Simulation summary

Formula  Space group  Case  Theory  Remark  Highest-frequency Γ mode without LO–TO splitting [cm^-1]
Sn3HfS3Se5  P3m1, trigonal  -  HSE06+D3(BJ)  without LO-TO splitting  342
GeSi3C6  Cm  at 15 GPa  r2SCAN  without LO-TO splitting  1125
Hf2B3C  Imm2  -  PET-OMAD-S (machine-learned potential)  without LO-TO splitting  822
sodium strontium lanthanum selenide NaSr2LaSe4  P2/m, monoclinic  -  HSE06  without LO-TO splitting  179
Cd-Hf-Zn compound Cd2HfZn3  P4/mmm, tetragonal  on the lattice of Mg2HfZn3  r2SCAN  without LO-TO splitting  172
C16 NiZr2  -  +2.25% uniaxial strain along [110], other dimensions held  HSE06  without LO-TO splitting  199
ScZnAsO  P4/nmm  -  PET-MAD-S 1.6 (machine-learned potential)  without LO-TO splitting  531
barium iron rhodium phosphide BaFeRhP2  I-4m2, tetragonal  -  r2SCAN  without LO-TO splitting  401